{"compound": "amorphous Ga-Zn mixed oxide with a molar Ga-to-Zn ratio of 5:1", "system": "O atom (neighbours Ga at 1.87 Å (which has 3 O), Ga at 1.88 Å (5 O), Ga at 1.95 Å (5 O); 2.82 Å from the defect) at an O vacancy holding one H (charge 0; as H on metal; the missing O was bonded to 3 Ga; nearest metals Ga at 1.7 Å, Ga at 1.8 Å, Ga at 2.0 Å, Ga at 3.2 Å and Ga at 3.5 Å)", "method": "LAK on r2SCAN geometries", "remark": "not checked against measurements; a learned potential made the glass; this form is never the stable one in HSE06", "one-third of the trace of the ¹⁷O hyperfine tensor [MHz]": -78.7, "principal value of A(¹⁷O) with the smallest magnitude [MHz]": -71.0, "intermediate-magnitude principal value of the ¹⁷O hyperfine tensor [MHz]": -71.1, "principal ¹⁷O HFCC (largest in magnitude) [MHz]": -93.8}
{"compound": "amorphous multicomponent oxide with In, Ga and Zn cations in a mole ratio of 1:1:4", "system": "O atom (bonded to 1 In, 1 Ga and 1 Zn; 3.44 Å from the defect) at an O vacancy (charge 0; the missing O was bonded to 1 In and 3 Zn; nearest metals Zn at 1.5 Å, Zn at 1.7 Å, Zn at 1.8 Å, In at 2.3 Å and Zn at 3.3 Å)", "method": "HSE06 on r2SCAN geometries", "remark": "such values missed their lab check; a learned potential made the glass", "C_Q (e²qQ/h) of ¹⁷O [MHz]": 5.49}
{"compound": "amorphous InGaZnO4 of low density (4.75 g/cm³)", "system": "O atom (bonded to 2 In, 1 Ga and 1 Zn at 1.95 to 2.24 Å), defect-free, quenched sample 4", "method": "DFT-r2SCAN", "remark": "such values missed their lab check; a learned potential made the glass", "C_Q (e²qQ/h) of ¹⁷O [MHz]": 4.56, "ηQ": 0.15}
{"compound": "OH-terminated amorphous HfO2 (6.7 OH nm⁻²)", "system": "(cyclopentadienyl)tris(dimethylamido)hafnium adsorbed on a full inhibitor layer of HCOOH (bound by HCOOH + OH* → CHO2* + H2O; 6.7 per nm²), less one molecule per cell,, lateral cell area: 1.19 nm²", "method": "ωB97M-V//r2SCAN+rVV10", "remark": "not checked against measurements; one patch of a glass that a learned potential made", "energy change on adsorption of the intact molecule (negative if bound) [eV]": -1.19}
{"compound": "post-reaction complex of the ligand exchange MoO2Br2 + Al(C2H5)3 → MoO2(C2H5)Br + Al(C2H5)2Br in the gas phase", "system": "singlet spin state", "method": "ωB97X-D3(BJ)", "S − ΣS(free reactants) at 298 K, 1 bar [J/(mol K)]": -198.7, "O–Al bond length (additional bond between the reactants) [Å]": 1.88, "Mayer bond order (MBO) of the additional O–Al bond linking the reactants": 0.59, "q_Hirshfeld (first reactant fragment) [e]": -0.04}
{"compound": "Pt3Sb2", "space_group": "Ibam, orthorhombic", "system": "r²SCAN meta-GGA geometry, axes labelled b, a, c from longest to shortest", "method": "r2SCAN + spin-orbit coupling + Boltzmann transport with a constant mean free path", "remark": "not checked against measurements", "three-axis-averaged transverse orbital Δρ/ρ(0) at Bℓ = 100 T nm (ℓ the mean free path) [%]": 2.2, "three-axis-averaged transverse orbital Δρ/ρ(0) at Bℓ = 1000 T nm (ℓ the mean free path) [%]": 65, "orbital LMR at B × MFP = 100 T nm (mean of three axes) [%]": 0.88, "orbital LMR at B × MFP = 1000 T nm (mean of three axes) [%]": 19}
{"compound": "bare rhodium(111)", "system": "reaction MoCl5 → MoCl4* + Cl*, lateral cell area: 0.99 nm²", "method": "RPBE//r2SCAN+rVV10", "remark": "not checked against measurements; its electronic state is in doubt; r2SCAN+rVV10's magnetism here may be an artefact", "annealed-surface reaction energy, separated reactants to adsorbed products [eV]": -2.15}
{"compound": "aqueous-phase scission of the silicon–oxygen bond in Si(OSiH3)(OH)2-OH (a molecular model for SiO2) by the F⁻ ion", "system": "3 additional explicit H₂O, etchant at 1 mol L⁻¹, alternative pathway (associative) rather than the lowest found", "method": "ωB97M-V/C-PCM//B3LYP-D4", "remark": "this method missed its lab check", "Gibbs free energy barrier at 25 °C (largest rise from the reactants or any preceding minimum) [kJ/mol]": 78.1}
{"compound": "pristine GaAs(110)", "system": "C atom (in C2H5; bonded to 3 H and C) of reacted ZnEt2 (split into C2H5Zn (on As) and C2H5 (on Ga)), areal coverage of 0.74 per square nanometer", "method": "PBEsol ΔSCF on r2SCAN+rVV10 geometries", "remark": "its lab check passed, but had no case like this; other products may be lower", "C 1s binding energy (referenced to the vacuum level of the adsorbate-free surface, calibrated to one measured line) [eV]": 289.31}
{"compound": "HfO2/Ge(001) interface", "system": "Hf atom (bonded to 8 O at 2.10 to 2.38 Å; 5.0 Å into the amorphous HfO2 from the interface) in a stack", "method": "DFT-HSE06", "remark": "one small model of the interface", "Hf IAO charge (ground state) [e]": 1.56}
{"compound": "otherwise hydrogen-covered germanium (001)-(2×1) surface", "system": "reaction GeH4(g) → GeH3* + H* (dissociative adsorption) at the two atoms of one dimer (bare Ge and bare Ge), 2.56 nm² slab cell", "method": "rev-vdW-DF2//r2SCAN+rVV10", "remark": "not checked against measurements", "adsorption energy before reaction (negative if bound) [eV]": -0.31, "reaction energy from separated reactants to product [eV]": -1.45}
{"compound": "post-reaction complex of the ligand exchange SiHCl3 + AlI3 → SiCl3I + AlHI2 in the gas phase", "system": "singlet spin state", "method": "PBE0-D3(BJ)//ωB97X-D3(BJ)", "remark": "not checked against measurements", "relative enthalpy at 298 K (vs. separated reactants) [kJ/mol]": 71.9}
{"compound": "amorphous Ga-Zn mixed oxide with a molar Ga-to-Zn ratio of 2:1", "system": "Zn atom (neighbours O at 1.86, 1.86 and 1.92 Å; H at 1.68 Å; nearest metal Zn at 3.08 Å; 1.68 Å from the defect) at interstitial H (charge 0; as H on metal; nearest metals Zn at 1.7 Å, Zn at 2.8 Å, Ga at 3.2 Å, Ga at 3.3 Å and Ga at 3.4 Å)", "method": "DFT-r2SCAN", "remark": "a learned potential made the glass; the isotropic part lacks core polarization; this form is never the stable one in HSE06", "⁶⁷Zn isotropic hyperfine parameter A_iso [MHz]": -82.0, "smallest-magnitude principal value of the ⁶⁷Zn hyperfine tensor [MHz]": -50.0, "principal ⁶⁷Zn hyperfine coupling constant of intermediate magnitude [MHz]": -91.0, "principal ⁶⁷Zn hyperfine coupling constant of largest magnitude [MHz]": -106}
{"compound": "4H-SiC", "space_group": "P63mc, hexagonal", "system": "oxygen interstitial, ground-state configuration in each charge state", "method": "DFT-HSE06", "remark": "not checked against measurements", "(0/-2) charge transition level above the VBM at -1.5% hydrostatic volume change [eV]": 2.492, "(0/-2) charge transition level above the VBM at +1.5% hydrostatic volume change [eV]": 2.486, "(0/-2) charge transition level above the VBM at -2% biaxial strain in the (001) plane [eV]": 2.610, "(0/-2) charge transition level above the VBM at +2% biaxial strain in the (001) plane [eV]": 2.204, "(0/-2) charge transition level above the VBM at -1% strain under uniaxial stress along [100], most favorable defect orientation [eV]": 2.476, "(0/-2) charge transition level above the VBM at +1% strain under uniaxial stress along [100], most favorable defect orientation [eV]": 2.422}
{"compound": "SiH(NMe2)3 adsorbed on bare Ru(0001)", "system": "not dissociated, surface concentration 0.99E14 cm-2", "method": "vdW-DF2", "remark": "the same calculation in r2SCAN+rVV10 missed its lab check; at best metastable, as a reacted form is lower in r2SCAN+rVV10", "electronic adsorption energy ΔE_ads, exothermic negative [eV]": -0.54}
{"compound": "gas-phase reaction Mo(NtBu)2(NEt2)2 → Mo(NtBu)2(NEt2) + NEt2", "method": "a collision-limit estimate on r2SCAN-D4//PBE0-D3(BJ)", "remark": "not checked against measurements", "log10 k∞ (s⁻¹), upper bound, 200 °C": -11.5, "log10 k∞ (s⁻¹), upper bound, 300 °C": -5.8, "log10 k∞ (s⁻¹), upper bound, 400 °C": -1.7}
{"compound": "TiN(001)–amorphous HfO2–TiN(001) junction with O added at an areal density of 5.2 nm⁻²", "system": "added O atom (bonded to 2 Ti at 1.87 to 1.90 Å and 1 Hf at 2.09 Å; 1.5 Å into the amorphous HfO2 from the electrode's outer plane) at interstitial O (1.5 Å into the amorphous HfO2 from the electrode's outer plane) in a stack", "method": "DFT-r2SCAN", "remark": "one small model of the interface; the stack has a lower, rebuilt form; includes a wider rearrangement of the stack; atoms move off their sites", "net atomic charge of O from Bader analysis of the ground state [e]": -1.14, "electron gain Δn at the core-hole site (bands within ~1 eV of EF)": 0.00}
{"compound": "CH3C(O)NC on the (111) surface of iridium", "method": "r2SCAN+rVV10//rev-vdW-DF2", "remark": "the same calculation in rev-vdW-DF2 missed its lab check", "energy of formation from CH4(g), NH3(g), H2O(g) and H2(g) [eV]": 3.69}
{"compound": "SiMe3(OMe) adsorbed on bare NiAl(110)", "system": "coverage 1.08 per nm², intact", "method": "r2SCAN+rVV10", "adsorbate net charge from Bader analysis [e]": -0.15, "adsorption-induced work function change [eV]": -1.39}
{"compound": "perovskite BaTiO3 with 3 Sn for Ti in 8 formula units", "system": "one quasi-random cell, stress-free", "method": "r2SCAN+rVV10", "remark": "not checked against measurements", "relative energy ΔE referenced to 0.625 perovskite BaTiO3 and 0.375 perovskite BaSnO3 [meV per formula unit]": -2.6}
{"compound": "diffusion of the W self-interstitial along the (112)[1-10] symmetric tilt grain boundary in C11b WSi2", "method": "RPBE", "remark": "not checked against measurements; a path might leave an antisite behind; may depend on the cell's width", "migration energy along [11-1] [eV]": 2.59, "excess migration barrier over bulk for the easiest direction [eV]": 0.51, "migration barrier in the easiest direction minus the bulk's, plus the segregation energy [eV]": -5.60}
{"compound": "electron attachment to an isolated SiF2(SH) molecule with dissociation into neutral SiF2 and the SH⁻ anion", "method": "B2GP-PLYP-D3(BJ)//ωB97X-D3(BJ)", "remark": "not checked against measurements", "thermochemical threshold at 0 K [eV]": -0.40}
{"compound": "the reaction CH3CHOH* → CH2CHOH* + H* on Cu(111)", "method": "r2SCAN+rVV10//rev-vdW-DF2", "remark": "not checked against measurements", "reaction energy E_rxn, non-interacting separate adsorbates [eV]": -0.10}
{"compound": "an isolated pair of neutral Mo and Hg atoms", "system": "lowest electronic state found, relative to the separate atoms", "method": "scalar-relativistic Hartree-Fock", "remark": "not checked against measurements", "interaction energy at a separation of 2.6 Å [eV]": 0.760, "interaction energy at a separation of 2.8 Å [eV]": 0.367}